At the r2SCAN+rVV10//rev-vdW-DF2 level, the reaction Ir(C2H4)2(acac)* + O* → Ir(CH3C(O)CC(CH3)O)(C2H4)2* + OH* on Ir(211) precovered with 7.7 O per nm² (1.82 nm² cell, acac: acetylacetonate) (remark: the same calculation in rev-vdW-DF2 missed its lab check on clean surfaces' barriers; the barrier may be too high, as the path starts above the reactants' lowest state; the clean surface's cell may differ in width; it binds differently on the clean surface) shows a TS energy shift, covered minus clean surface, gas-referenced of 3.03 eV.